First-principles data

* a-InGaZnO4 model prepared by cooling at 270 K/ps, In atom (bonded to 5 O at 2.13 to 2.21 Å), pristine, quenched model 8: r²SCAN with semicore states (remark: such values missed their lab check, which had only other elements; a learned potential made the glass; the sign means little, as η is near 1) C_Q(¹¹⁵In) 264 MHz
* amorphous ternary oxide containing indium and gallium in a mole ratio of 1 to 1, In atom (bonded to 5 O; 3.44 Å from the defect) at an O vacancy holding one H (charge -1; as H on metal; the missing O was bonded to 3 In; nearest metals In at 1.7 Å, In at 1.9 Å, In at 2.4 Å, Ga at 3.4 Å and In at 3.4 Å): r2SCAN (remark: such values missed their lab check, which had only other elements; a learned potential made the glass; metals trap two of the electrons, and in HSE06 such forms are almost never as stable as charge +1) C_Q(¹¹⁵In) 325 MHz, electric field gradient asymmetry parameter 0.61
* amorphous In-Ga-Zn-O (In:Ga:Zn = 3:1:2), In atom (bonded to 5 O at 2.08 to 2.23 Å) (the lower in coupling of 2 such), pristine, quenched model 1: HSE06 on r²SCAN geometries (remark: such values missed their lab check, which had only other elements; a learned potential made the glass) C_Q(¹¹⁵In) -138 MHz
* amorphous In-Ga-Zn oxide (In:Ga:Zn = 4:1:1), In atom (bonded to 5 O; to 6 O without the defect; 2.89 Å from the defect) at interstitial H (charge -1; as H on metal; nearest metals In at 1.8 Å, In at 2.5 Å, In at 2.9 Å, Zn at 3.3 Å and Zn at 3.5 Å): HSE06 on r²SCAN geometries (remark: such values missed their lab check, which had only other elements; a learned potential made the glass; usually not the lowest form at this charge; includes a lasting rearrangement of the glass) C_Q(¹¹⁵In) 383 MHz
* amorphous In-Ga-Zn-O (In:Ga:Zn = 3:1:1), In atom (bonded to 6 O; 3.42 Å from the defect) at an O vacancy holding one H (charge -1; as H on metal; the missing O was bonded to 2 In and 1 Ga; nearest metals Ga at 1.9 Å, In at 2.2 Å, In at 2.5 Å, In at 3.5 Å and In at 3.7 Å): LAK on r²SCAN geometries (remark: such values missed their lab check, which had only other elements; a learned potential made the glass; it may ionize in a larger cell; metals trap two of the electrons, and in HSE06 such forms are almost never as stable as charge +1) C_Q(¹¹⁵In) -231 MHz
* amorphous ternary oxide containing indium and zinc in a mole ratio of 5 to 1, In atom (neighbours O at 2.03, 2.15, 2.16, 2.31 and 2.36 Å; H at 1.82 Å; nearest metal Zn at 2.98 Å; 1.82 Å from the defect) at interstitial H (charge -1; as H on metal; nearest metals In at 1.8 Å, In at 2.6 Å, In at 2.7 Å, In at 3.0 Å and In at 3.1 Å): HSE06 on r²SCAN geometries (remark: such values missed their lab check, which had only other elements; a learned potential made the glass; usually not the lowest form at this charge) C_Q(¹¹⁵In) 228 MHz, electric field gradient asymmetry parameter 0.61
* a-In2O3, In atom (neighbours O at 2.12, 2.13, 2.17, 2.19, 2.20 and 2.36 Å; nearest metal In at 3.22 Å; 3.09 Å from the defect) at interstitial H (charge +1; as a hydroxyl; nearest metals In at 2.5 Å, In at 2.6 Å, In at 2.9 Å, In at 3.1 Å and In at 3.3 Å): HSE06 on r²SCAN geometries (remark: such values missed their lab check, which had only other elements; a learned potential made the glass; the structure isn't a minimum in HSE06) C_Q(¹¹⁵In) 182 MHz, electric field gradient asymmetry parameter 0.31
* amorphous In-Ga-Zn-O (In:Ga:Zn = 5:1:3), In atom (bonded to 5 O at 2.08 to 2.31 Å), pristine, quenched model 3: r2SCAN (remark: such values missed their lab check, which had only other elements; a learned potential made the glass) C_Q(¹¹⁵In) 179 MHz, electric field gradient asymmetry parameter 0.78
* amorphous In-Zn oxide (In:Zn = 1:1), In atom (bonded to 5 O; to 6 O without the defect; 2.52 Å from the defect) at an O vacancy (charge +2; the missing O was bonded to 2 In and 2 Zn; nearest metals Zn at 2.1 Å, In at 2.3 Å, In at 2.5 Å, Zn at 3.0 Å and Zn at 3.1 Å): LAK on r²SCAN geometries (remark: such values missed their lab check, which had only other elements; a learned potential made the glass) C_Q(¹¹⁵In) 247 MHz
* amorphous In-Ga-Zn-O (In:Ga:Zn = 2:2:1), In atom (bonded to 6 O at 2.14 to 2.37 Å), pristine, quenched model 7: HSE06 on r²SCAN geometries (remark: such values missed their lab check, which had only other elements; a learned potential made the glass) C_Q(¹¹⁵In) -141 MHz
* amorphous ternary oxide containing indium and zinc in a mole ratio of 1 to 3, In atom (bonded to 5 O; 2.85 Å from the defect) at interstitial H (charge +1; as a hydroxyl; nearest metals Zn at 2.4 Å, Zn at 2.5 Å, Zn at 2.6 Å, In at 2.7 Å and Zn at 2.8 Å): HSE06 on r²SCAN geometries (remark: such values missed their lab check, which had only other elements; a learned potential made the glass; includes a lasting rearrangement of the glass) C_Q(¹¹⁵In) -256 MHz
* amorphous In-Ga-Zn oxide (In:Ga:Zn = 2:1:2), In atom (bonded to 6 O; 2.87 Å from the defect) at interstitial H (charge +1; as a hydroxyl; nearest metals In at 2.5 Å, In at 2.7 Å, In at 2.8 Å, Zn at 2.8 Å and In at 2.9 Å): HSE06 on r²SCAN geometries (remark: such values missed their lab check, which had only other elements; a learned potential made the glass; includes a lasting rearrangement of the glass) C_Q(¹¹⁵In) 184 MHz
* amorphous In-Ga-Zn-O (In:Ga:Zn = 1:3:6), In atom (bonded to 4 O; to 5 O without the defect; 2.66 Å from the defect) at an O vacancy holding one H (charge +1; as H on metal; the missing O was bonded to 1 In, 1 Ga and 1 Zn; nearest metals Ga at 2.0 Å, Zn at 2.3 Å, In at 2.7 Å, Zn at 3.3 Å and Zn at 3.5 Å): r2SCAN (remark: such values missed their lab check, which had only other elements; a learned potential made the glass; includes a lasting rearrangement of the glass) C_Q(¹¹⁵In) 598 MHz, electric field gradient asymmetry parameter 0.46
* amorphous In-Ga-Zn oxide (In:Ga:Zn = 1:4:1), In atom (bonded to 5 O; 2.85 Å from the defect) at interstitial H (charge -1; as H on metal; nearest metals Ga at 1.6 Å, Zn at 2.5 Å, Ga at 2.7 Å, In at 2.9 Å and In at 3.3 Å): LAK on r²SCAN geometries (remark: such values missed their lab check, which had only other elements; a learned potential made the glass; usually not the lowest form at this charge) C_Q(¹¹⁵In) -154 MHz
* amorphous ternary oxide containing indium and gallium in a mole ratio of 3 to 1, In atom (bonded to 6 O; 2.74 Å from the defect) at an O vacancy holding two H (charge +2; as one H on metal and a hydroxyl; the missing O was bonded to 1 In and 2 Ga; nearest metals In at 1.8 Å, Ga at 1.8 Å, Ga at 2.7 Å, Ga at 2.9 Å and Ga at 3.5 Å): LAK on r²SCAN geometries (remark: such values missed their lab check, which had only other elements; a learned potential made the glass) C_Q(¹¹⁵In) -156 MHz
* amorphous ternary oxide containing indium and gallium in a mole ratio of 2 to 1, In atom (bonded to 6 O; to 7 O without the defect; 2.39 Å from the defect) at an O vacancy (charge +2; the missing O was bonded to 3 In and 1 Ga; nearest metals Ga at 2.1 Å, In at 2.4 Å, In at 2.6 Å, Ga at 3.2 Å and In at 3.3 Å): LAK on r²SCAN geometries (remark: such values missed their lab check, which had only other elements; a learned potential made the glass) C_Q(¹¹⁵In) 201 MHz
* amorphous In-Ga-Zn-O (In:Ga:Zn = 4:2:3), In atom (bonded to 6 O; 3.97 Å from the defect) at interstitial H (charge +1; as a hydroxyl; nearest metals Zn at 2.4 Å, Zn at 2.5 Å, Ga at 2.6 Å, In at 2.7 Å and In at 2.8 Å): LAK on r²SCAN geometries (remark: such values missed their lab check, which had only other elements; a learned potential made the glass; the sign means little, as η is near 1) C_Q(¹¹⁵In) -149 MHz
* amorphous ternary oxide containing indium and zinc in a mole ratio of 1 to 2, In atom (bonded to 6 O at 2.11 to 2.25 Å), pristine, quenched model 1: r²SCAN with semicore states (remark: such values missed their lab check, which had only other elements; a learned potential made the glass) C_Q(¹¹⁵In) -182 MHz
* amorphous In-Ga-Zn-O (In:Ga:Zn = 1:2:1), In atom (bonded to 6 O; 3.25 Å from the defect) at interstitial H (charge -1; as a hydroxyl; nearest metals Ga at 2.4 Å, In at 2.5 Å, Ga at 3.0 Å, In at 3.3 Å and Ga at 3.3 Å): r2SCAN (remark: such values missed their lab check, which had only other elements; a learned potential made the glass; metals trap two of the electrons, and in HSE06 such forms are almost never as stable as charge +1; includes a lasting rearrangement of the glass) C_Q(¹¹⁵In) -81 MHz, electric field gradient asymmetry parameter 0.81
* amorphous In-Ga-Zn oxide (In:Ga:Zn = 10:1:1), In atom (bonded to 5 O; 3.56 Å from the defect) at an O vacancy holding one H (charge +1; as H on metal; the missing O was bonded to 2 In and 1 Ga; nearest metals Ga at 2.0 Å, In at 2.4 Å, In at 2.7 Å, In at 3.1 Å and In at 3.3 Å): HSE06 on r²SCAN geometries (remark: such values missed their lab check, which had only other elements; a learned potential made the glass; the sign means little, as η is near 1) C_Q(¹¹⁵In) -154 MHz
* amorphous In-Ga-Zn-O (In:Ga:Zn = 2:1:1), In atom (bonded to 5 O; 2.15 Å from the defect) at an O vacancy holding one H (charge -1; as H on metal; the missing O was bonded to 1 In, 1 Ga and 1 Zn; nearest metals In at 2.2 Å, In at 2.6 Å, Ga at 3.3 Å, Zn at 3.6 Å and Ga at 3.8 Å): r2SCAN (remark: such values missed their lab check, which had only other elements; a learned potential made the glass; it may ionize in a larger cell; metals trap two of the electrons, and in HSE06 such forms are almost never as stable as charge +1; includes a lasting rearrangement of the glass) C_Q(¹¹⁵In) 306 MHz, electric field gradient asymmetry parameter 0.68
* amorphous In-Ga-Zn-O (In:Ga:Zn = 1:1:2), In atom (bonded to 5 O; 3.54 Å from the defect) at an O vacancy holding one H (charge -1; as H on metal; the missing O was bonded to 1 In and 2 Zn; nearest metals Zn at 1.9 Å, Zn at 2.3 Å, Zn at 2.9 Å, In at 2.9 Å and Zn at 3.3 Å): HSE06 on r²SCAN geometries (remark: such values missed their lab check, which had only other elements; a learned potential made the glass; it may ionize in a larger cell; metals trap two of the electrons, and in HSE06 such forms are almost never as stable as charge +1; includes a lasting rearrangement of the glass) C_Q(¹¹⁵In) -365 MHz
* amorphous In-Ga-Zn oxide (In:Ga:Zn = 5:1:6), In atom (bonded to 6 O at 2.07 to 2.35 Å), defect-free, quenched sample 2: r²SCAN with semicore states (remark: such values missed their lab check, which had only other elements; a learned potential made the glass) C_Q(¹¹⁵In) -221 MHz
* amorphous ternary oxide containing indium and gallium in a mole ratio of 1 to 2, In atom (bonded to 5 O at 2.07 to 2.18 Å), pristine, quenched model 1: r2SCAN (remark: such values missed their lab check, which had only other elements; a learned potential made the glass) C_Q(¹¹⁵In) -244 MHz, electric field gradient asymmetry parameter 0.79
* amorphous In-Ga-Zn-O (In:Ga:Zn = 1:1:4), In atom (bonded to 4 O; to 5 O without the defect; 2.50 Å from the defect) at an O vacancy holding one H (charge +1; as H on metal; the missing O was bonded to 1 In, 1 Ga and 2 Zn; nearest metals Ga at 1.9 Å, Zn at 2.0 Å, In at 2.5 Å, Zn at 2.6 Å and Zn at 3.3 Å): r2SCAN (remark: such values missed their lab check, which had only other elements; a learned potential made the glass) C_Q(¹¹⁵In) -212 MHz, electric field gradient asymmetry parameter 0.17